With DD-RSH-CAM, we obtain for a Cr interstitial (Cr$_\text{i}$) in zinc blende GaSb (remark: this charge state isn't settled) a nearest-neighbor Cr-Ga distance (charge state +1) of 2.74 angstrom.